Calculated properties

Q: What does HSE06 give for the cesium aluminum arsenide Cs<sub>3</sub>AlAs<sub>2</sub> [P2<sub>1</sub>/c]?
A: The calculated band gap is 1.6 eV.

Task: estimate the r2SCAN result for the Sc-Mg-Ni compound Sc<sub>5</sub>MgNi<sub>6</sub> [Immm].
Answer: absorption of a small sphere in water (400 to 700 nm) 22 μm²/μm³ and absorption of a small sphere in water (700 to 1350 nm) 7.9 μm²/μm³

Q: What does r2SCAN give for the La-Zn-In compound La<sub>2</sub>ZnIn<sub>3</sub> [Fmmm]?
A: The electrons per atom (filled shells, La 5d) is 2.3, the band centre from the Fermi level (filled shells, La 5d) is -1.74 eV, the electrons per atom (filled shells, La 4f) is 0.1, the band centre from the Fermi level (filled shells, La 4f) is -1.33 eV, the electrons per atom (filled shells, Zn 3d) is 9.9 and the band centre from the Fermi level (filled shells, Zn 3d) is -7.40 eV.

Task: estimate the r2SCAN result for Y<sub>3</sub>CSb [Cmmm].
Answer: unscreened plasma energy of free electrons 2.86 eV, least unscreened plasma energy over polarisations 2.53 eV, lowest plasmon 14.99 eV, sunlight absorbed by an opaque piece 58 %, daylight through a 10 nm film 40 % and width of hyperbolic range 0.00 eV